Calculated properties

AuAlS2 [P42/m] by M05-2X → computed minimum vertical band gap 6.946 eV
Fe3Ni [Immm] by PBEsol → total magnetic moment per atom 2.06 μB per atom
K2UO4 [Cmmm] by MACE-MPA-0 (machine-learned potential) (remark: without LO-TO splitting) → highest-frequency Γ mode without LO–TO splitting 659 1/cm
Ti5Ta4Cu [P4/mmm] by PBEsol → average volume per atom 16.3 Å3/atom